DFT results

| crystal | case | theory | remark | result |
|---|---|---|---|---|
| amorphous SiO2 with 4.1×10¹⁴ F atoms/cm² | ligand transfer F* + GeCl4 → Cl* + GeFCl3, which hands Cl to a top Si atom (originally bonded to 3 O and 1 F), periodic surface cell, 1.45 nm² in area | r2SCAN+rVV10 | not checked against measurements; one patch of a glass that a learned potential made; the surface is metastable, as it has a lower form | adsorption energy before reaction (negative if bound) -0.55 eV; reaction energy (from the separated reactants to the separated products) 0.65 eV; reaction energy (from the separated reactants to the adsorbed products, before desorption) 0.49 eV; desorption energy of the gaseous product 0.16 eV |
| Si(100)-(2×1), with one H on each dimer atom | etch step H2O2(g) → H2O (near the surface, with no covalent bond to it) + O (on the site's neighbour Si and a further Si), with the surface's Si-Si and P-Si parted (the first reaction of H2O2 near the Si-Si back bond of (*Si)2(*SiH)SiH; doped with P; P in place of a subsurface Si, two bonds from the site), 1.18 nm² cell | r2SCAN+rVV10 | not checked against measurements; a state is metallic, and so sensitive to the k-mesh | adsorption energy before reaction (negative if bound) -0.33 eV |